DFT results

Ga3Ba3N5 (C2/c) by r²SCAN => minimum direct band gap in r2SCAN (starting point of the model) 2.03 eV
ZnTeO3 (Pbca) by r²SCAN => minimum direct band gap in r2SCAN (starting point of the model) 4.02 eV